Computed values

| Formula | Space group | Method | Remark | Calculated VBM–CBM gap [eV] |
|---|---|---|---|---|
| rhombohedral Ba14AcBi7In6O42 | #148 | r2SCANh | - | 1.76 |
| triclinic LiLa7Ta7IO32 | #1 | r2SCANh | - | 4.47 |
| orthorhombic SnSO4 | #62 | DFT-HSE06 | - | 5.46 |
| monoclinic Sr4CaMgAl4N8 | #5 | DD-r2SCANH with spin-orbit coupling | - | 3.92 |
| Cd14GeSe16 | I-42m | DFT-HSE06 | - | 1.28 |
| monoclinic MgUZr22O24N16 | #6 | r2SCANh | - | 2.70 |
| Th(CN2)2 | R-3 | DFT-HSE06 | - | 4.59 |
| CsAg5Se3 | P42/mnm | DFT-HSE06 | - | 0.67 |
| Na2SrTh2N4 | R-3m | DFT-HSE06 | - | 2.50 |
| trigonal CsLi2Bi | #164 | r2SCAN+rVV10 | without spin-orbit coupling | 0.25 |
| BaY2Te4 | Pnma | DFT-HSE06 | - | 1.41 |
| monoclinic Ca2MgTe3 | #12 | DD-RSH-CAM with spin-orbit coupling | - | 2.56 |